First-principles data

formula; space group; system; theory; result
Cu₃Zn₂Ga₃S₈; P-4, no. 81; -; HSE; calculated bandgap 2.3 eV
MgVMo3N6; P-6c2; double counting: fixed, bands: r2scan, kelvin: 300; r²SCAN+DMFT at 300 K with a fixed double counting; percentage of magnetic-ion-derived states at the poorer edge of the DMFT gap E_g, reported as 0 if E_g is zero or set by a wide band 0.00 %
Ni₂O(SO₄)₂·9H₂O; P1, no. 1; -; r²SCAN+rVV10; "mass density 2.40 g cm⁻³; formation energy ΔE_cp relative to the most competing phases 50 meV atom⁻¹; cohesive energy E_c 3.85 eV atom⁻¹"
MgSiTeO₅; P-1, no. 2; -; r²SCAN+rVV10; total magnetic moment per atom 0.0 μ_B/atom
YAgTa₂Te₆; P-1, no. 2; -; r²SCAN+rVV10; "highest magnetic moment on any atom 0.22 Bohr magnetons; magnetic polarization J 0.00 T; absolute DOS spin polarization at E_F 2 %"
strontium carbide; P-1, no. 2; -; r²SCAN; total magnetic moment per atom 0.0 μ_B/atom
BaRuBe₁₂; Fm-3c, no. 226; -; r²SCAN; formation energy from the elements 0.1 eV atom⁻¹
VPd₅S; P4/mmm, no. 123; -; r²SCAN; "modulus of rigidity (G) 51 GPa; elastic modulus 137 GPa"